DFT results

Calculations on CoCuAl [I4mm, No. 107] with PET-OMat-S (machine-learned potential) (remark: without LO-TO splitting) yield a highest zone-center phonon of 312 cm⁻¹. With PET-OMat-S (machine-learned potential), we obtain for Ti₄CdAlC₂ [P-6m2, No. 187] (remark: without LO-TO splitting) a highest zone-center phonon of 644 cm⁻¹. Calculations on ScGaO₃ [C2/m, No. 12] with GGA-PBEsol (remark: without LO-TO splitting) yield a highest zone-center phonon of 721 cm⁻¹. Calculations on NiBi₂ [C2/m, No. 12] with SevenNet-0 (machine-learned potential) (remark: without LO-TO splitting) yield a highest zone-center phonon of 178 cm⁻¹. With MACE-MPA-0 (machine-learned potential), we obtain for AuAlO2 [R-3m] (remark: without LO-TO splitting) a highest zone-center phonon of 601 cm⁻¹. With PET-OMAD-S (machine-learned potential), we obtain for HfMoAs4 [Cm] (remark: without LO-TO splitting) a highest zone-center phonon of 279 cm⁻¹. Calculations on MnCoNi [P3m1, No. 156] with MACE-MPA-0 (machine-learned potential) (remark: without LO-TO splitting) yield a highest zone-center phonon of 193 cm⁻¹. Calculations on ordered Sc₀.₆Ga₀.₄N [C2/m, No. 12] with DFT-LDA (remark: without LO-TO splitting) yield a highest zone-center phonon of 621 cm⁻¹. With SevenNet-0 (machine-learned potential), we obtain for HfZrTiN₃ [P3m1, No. 156] (remark: without LO-TO splitting) a highest zone-center phonon of 541 cm⁻¹. With PET-OMat-S (machine-learned potential), we obtain for Ni₃In₂Sb₂ [C2/m, No. 12] (remark: without LO-TO splitting) a highest zone-center phonon of 220 cm⁻¹. Calculations on Nb2VSi6 [C222] with PET-OMat-S (machine-learned potential) (remark: without LO-TO splitting) yield a highest zone-center phonon of 416 cm⁻¹. Calculations on In2Sb2SeTe5 [Cm] with PET-OMat-S (machine-learned potential) (remark: without LO-TO splitting) yield a highest zone-center phonon of 179 cm⁻¹.